Formula  Space group  Method  Calculated energy band gap [eV]
Li4CrMn2P3  P2_1/m, no. 11  r²SCAN  0.15